Simulation summary

| Compound | Case | Functional | Remark | Result |
|---|---|---|---|---|
| oxygen interstitial (O_i) in amorphous In-Ga oxide with In:Ga = 1:1 | at a site where it rests at charge 0 as a peroxide ion, with O bonded to Ga at 1.93 Å, and O bonded to Ga at 1.87 Å, Ga at 1.91 Å | HISS | a learned potential made the glass; not checked against measurements, and a related check on crystals missed; a single hole may be bound too weakly; one site in one model | correlation energy U including structural relaxation -0.55 eV |
| interstitial H near the interface of SiO2 with the ±c faces of 4H-SiC | 0.3 Å into the amorphous SiO2 from interface 2, the C face, (000-1), of 4H-SiC against SiO2, bonded to 1 C + 1 Si at charge +1, bonded to 1 Si at charge -1 | TASK | one site in one model; not converged with the cell's size; its depth differs with its charge; the same calculation in HSE06 missed its lab check | effective correlation energy U for defect charge q = 0 0.54 eV |
| interstitial O2 molecule in amorphous In-Ga-Zn oxide (In:Ga:Zn = 2:1:2) | at a site beside a void where it rests at charge 0 as a triplet O2 molecule, with O bonded to Zn at 2.35 Å, and O bonded to In at 2.56 Å | DD-PBE0 | a learned potential made the glass; not checked against measurements, and a related check on crystals missed; one site in one model | correlation energy U including structural relaxation 0.17 eV |
| interstitial O2 molecule in amorphous In-Ga-Zn oxide (In:Ga:Zn = 4:2:3) | site by a void, relaxed structure for q = 0: triplet O2, r(O–In) = 2.58 Å at one end, no O–metal bond at the other | HSE06 (relaxed in HSE06) | a learned potential made the glass; not checked against measurements, and a related check on crystals missed; one site in one model | correlation energy U including structural relaxation 0.24 eV |
| missing O atom near the SiO2-on-Si3N4 interface | distance to interface 1 = 0.2 Å, in a-Si3N4, Si coordination number 2 | HISS | one site in one model; the defect moves or rebonds away from this site; not converged with the cell's size; the same calculation in HSE06 missed its lab check | effective correlation energy U for defect charge q = +1 -1.31 eV |
| near-interface interstitial H atom in the Al2O3-on-Al0.25Ga0.75N(0001) stack | 5.0 Å into the Al0.25Ga0.75N from interface 2, the N face, (000-1), of Al0.25Ga0.75N against Al2O3, bonded to 1 Ga + 1 N at charge +1, bonded to 1 Al + 2 Ga at charge -1 | HSE06 hybrid DFT | one site in one model; this method missed its lab check | effective correlation energy U for defect charge q = 0 -1.69 eV |
| a Ga dangling bond (backed by three N) near the interface of SiO2 on GaN(1-100) | 0.7 Å into the GaN from interface 2 | HSE06 hybrid DFT | one site in one model; this method failed its lab check on Si and SiC | effective correlation energy U for defect charge q = 0 0.88 eV |
| nitrogen-on-oxygen substitutional defect in amorphous indium-gallium-zinc oxide (In:Ga:Zn molar ratio of 3:2:1) | at an O site with original Ga–O bonds of 1.88 and 1.89 Å and In–O bonds of 2.25 and 2.29 Å | HSE06 (relaxed in HSE06) | a learned potential made the glass; not checked against measurements, and a related check on crystals missed; one site in one model | correlation energy U including structural relaxation -0.39 eV |
| N_O in a-Ga2O3 | at the oxygen site whose three bonds to gallium measured 1.79, 1.86 and 1.98 Å before defect formation | DD-PBE0 | a learned potential made the glass; not checked against measurements, and a related check on crystals missed; a single hole may be bound too weakly; one site in one model | correlation energy U including structural relaxation 1.08 eV |
| N on O's site in amorphous In-Zn oxide (In:Zn = 5:1) | at an O site originally bonded to Zn at 1.86 Å, Zn at 1.98 Å, In at 2.04 Å | HSE06 (relaxed in HSE06) | a learned potential made the glass; not checked against measurements, and a related check on crystals missed; one site in one model | correlation energy U including structural relaxation 0.71 eV |
| V_O near the orthorhombic Hf0.5Zr0.5O2(100)/amorphous SiO2 interface | in orthorhombic Hf0.5Zr0.5O2, 4.5 Å from interface 1, at a mixed 2Hf/1Zr coordinated site | TASK | one site in one model; the same calculation in HSE06 missed its lab check | effective correlation energy U for defect charge q = +1 0.49 eV |
| interstitial H near the interface of amorphous Al2O3 on amorphous InGaZn4O7 | 3.9 Å into the amorphous Al2O3 from interface 1, bonded to 1 O at charge +1, bonded to 2 Al at charge -1 | r2SCAN meta-GGA | one site in one model; the same calculation in HSE06 missed its lab check | effective correlation energy U for defect charge q = 0 -3.47 eV |
| an interstitial O2 molecule in amorphous In-Ga-Zn oxide (In:Ga:Zn = 2:1:3) | at a site beside a void where it rests at charge 0 as a triplet O2 molecule, with O bonded to no metal, and O bonded to Zn at 2.19 Å | HSE06 hybrid DFT | a learned potential made the glass; not checked against measurements, and a related check on crystals missed; one site in one model | correlation energy U including structural relaxation 0.44 eV |
| a Ge dangling bond (backed by three Ge) near the interface of GeO2 on Ge(001) | 0.8 Å into the Ge from interface 1 | HSE06 hybrid DFT | one site in one model; this method failed its lab check on Si and SiC | effective correlation energy U for defect charge q = 0 0.45 eV |
| interstitial O in amorphous In-Ga-Zn oxide (In:Ga:Zn = 2:1:1) | at a site where it rests at charge 0 as a peroxide ion, with O bonded to In at 2.25 Å, In at 2.38 Å, In at 2.43 Å, and O bonded to In at 2.27 Å, Ga at 2.34 Å, In at 2.47 Å | r2SCAN meta-GGA | a learned potential made the glass; not checked against measurements, and a related check on crystals missed; a single hole may be bound too weakly; one site in one model; includes a lasting rearrangement of the glass | correlation energy U including structural relaxation -0.34 eV |
| oxygen interstitial (O_i) in amorphous In-Zn oxide with In:Zn = 2:1 | at a site where it rests at charge 0 as a peroxide ion, with O bonded to Zn at 2.02 Å, In at 2.31 Å, and O bonded to In at 2.12 Å, Zn at 2.15 Å, Zn at 2.16 Å | DD-PBE0 | a learned potential made the glass; not checked against measurements, and a related check on crystals missed; a single hole may be bound too weakly; one site in one model; a lower form of another sort isn't counted | correlation energy U including structural relaxation -1.07 eV |
| O-site N in amorphous In-Ga mixed oxide ([In]:[Ga] = 1:5) | O site, originally CN = 3 with r(O–Ga) = 1.83, 1.85 Å and r(O–In) = 2.13 Å | HISS | a learned potential made the glass; not checked against measurements, and a related check on crystals missed; a single hole may be bound too weakly; one site in one model | correlation energy U including structural relaxation 1.16 eV |
| N_O in a-In2O3 | O site originally coordinated by four In atoms at 2.10, 2.18, 2.21 and 2.22 Å | DD-PBE0 | a learned potential made the glass; not checked against measurements, and a related check on crystals missed; a single hole may be bound too weakly; one site in one model | correlation energy U including structural relaxation -0.53 eV |
| nitrogen-on-oxygen substitutional defect in amorphous indium-gallium-zinc oxide (In:Ga:Zn molar ratio of 1:4:1) | O site, originally CN = 3 with r(O–Ga) = 1.81, 1.91 Å and r(O–In) = 2.12 Å | HSE06 hybrid DFT | a learned potential made the glass; not checked against measurements, and a related check on crystals missed; a single hole may be bound too weakly; one site in one model | correlation energy U including structural relaxation -0.25 eV |
| Si vacancy near the interface of SiO2 on Si(001) under 1.5% biaxial tension | Δz = 7.6 Å into Si from interface 1, site with coordination 4 (all Si) | r2SCAN meta-GGA | one site in one model; the defect moves or rebonds away from this site; the same calculation in HSE06 missed its lab check | effective correlation energy U for defect charge q = -1 0.46 eV; effective correlation energy U for defect charge q = -2 0.71 eV |
| peroxide-type STH defect (q = +2) in a-InGaZnO (In/Ga/Zn = 1/2/1) | on atoms within a few Å of an O site at the top of the valence band, originally bonded to Ga at 1.92 Å, Zn at 1.92 Å, Zn at 1.95 Å, In at 2.41 Å | DD-PBE0 | a learned potential made the glass; not checked against measurements, and a related check on crystals missed; a single hole may be bound too weakly; one site in one model; includes a lasting rearrangement of the glass | correlation energy U including structural relaxation -0.54 eV |
| a Si dangling bond (backed by two Si and one O) near the interface of Hf0.5Zr0.5O2/SiO2 on Si(001) | 0.6 Å into the Si from interface 1, the upper (001) face of Si against SiO2 | HSE06 hybrid DFT | one site in one model; this method failed its lab check | effective correlation energy U for defect charge q = 0 0.94 eV |
| H interstitial near the interface of fully strained Al0.25Ga0.75N on GaN(0001) | 2.7 Å into the GaN from interface 1, the Ga face, (0001), of GaN against Al0.25Ga0.75N, bonded to 1 Ga + 1 N at charge +1, bonded to 3 Ga at charge -1 | HISS | one site in one model; the same calculation in HSE06 missed its lab check | effective correlation energy U for defect charge q = 0 -1.84 eV |
| nitrogen-on-oxygen substitutional defect in amorphous indium-gallium-zinc oxide (In:Ga:Zn molar ratio of 1:1:2) | O site, originally CN = 3 with r(O–Zn) = 1.92, 1.95 Å and r(O–In) = 2.11 Å | HSE06 hybrid DFT | a learned potential made the glass; not checked against measurements, and a related check on crystals missed; a single hole may be bound too weakly; one site in one model; includes a lasting rearrangement of the glass | correlation energy U including structural relaxation -0.58 eV |
| a Ga vacancy near the interface of pseudomorphic Al0.5Ga0.5N on GaN(0001) | 6.0 Å into the Al0.5Ga0.5N from interface 2, the N face, (000-1), of GaN against Al0.5Ga0.5N, at a site bonded to 4 N | HSE06 hybrid DFT | one site in one model; the defect moves or rebonds away from this site; includes a wider rearrangement of the stack; not converged with the cell's size; this method missed its lab check | effective correlation energy U for defect charge q = +3 1.01 eV |
| vacant O site near the boundary between non-crystalline Al2O3 and non-crystalline InGa3Zn2O8 | at a depth of 6.5 Å in amorphous InGa3Zn2O8 from interface 2, with 1 Ga, 2 In and 1 Zn nearest neighbors | HSE06 hybrid DFT | one site in one model; a nearby site is lower; a lower state of another sort isn't counted; not converged with the cell's size; a lower structure may be missing; this method missed its lab check | effective correlation energy U for defect charge q = +1 -1.43 eV |
| N on O's site in amorphous Ga-Zn oxide (Ga:Zn = 1:5) | at an O site originally bonded to Zn at 1.90 Å, Zn at 1.95 Å, Zn at 1.99 Å, Zn at 2.06 Å | HISS | a learned potential made the glass; not checked against measurements, and a related check on crystals missed; a single hole may be bound too weakly; one site in one model | correlation energy U including structural relaxation 0.68 eV |
| O-site N in amorphous In-Ga mixed oxide ([In]:[Ga] = 3:1) | at an O site with original Ga–O bonds of 1.89 and 1.98 Å and In–O bonds of 2.15 and 2.45 Å | HSE06 hybrid DFT | a learned potential made the glass; not checked against measurements, and a related check on crystals missed; a single hole may be bound too weakly; one site in one model | correlation energy U including structural relaxation -0.79 eV |
| an O vacancy near the interface of Al2O3 on 4H-SiC(0001) | 4.3 Å into the amorphous Al2O3 from interface 2, the C face, (000-1), of 4H-SiC against Al2O3, at a site bonded to 3 Al | r2SCAN meta-GGA | one site in one model; not converged with the cell's size; a lower structure may be missing; the same calculation in HSE06 missed its lab check | effective correlation energy U for defect charge q = +1 0.11 eV |
| oxygen interstitial (O_i) in amorphous In-Zn oxide with In:Zn = 1:2 | at a site where it rests at charge 0 as a peroxide ion, with O bonded to Zn at 1.94 Å, In at 2.29 Å, In at 2.55 Å, and O bonded to Zn at 1.99 Å, In at 2.18 Å | HSE06 (relaxed in HSE06) | a learned potential made the glass; not checked against measurements, and a related check on crystals missed; one site in one model | correlation energy U including structural relaxation -0.50 eV |
| O vacancy near the HfO2/SiO2/Si0.75Ge0.25(001) interface (Si0.75Ge0.25 strained to Si) | 0.1 Å into the amorphous SiO2 from interface 1, the upper (001) face of Si0.75Ge0.25 against SiO2, at a site bonded to 2 Si | HISS | one site in one model; the same calculation in HSE06 missed its lab check | effective correlation energy U for defect charge q = -1 -1.58 eV |
| As vacancy near where Al2O3 meets the cation-terminated (001) face of In0.5Ga0.5As | Al2O3 on the lower cation-terminated (001) side of In0.5Ga0.5As, interface 2, site 1.9 Å into the In0.5Ga0.5As with a coordination shell of 2 Ga and 2 In | HSE06 hybrid DFT | one site in one model; the defect moves or rebonds away from this site; includes a wider rearrangement of the stack; this method missed its lab check | effective correlation energy U for defect charge q = -2 -0.85 eV |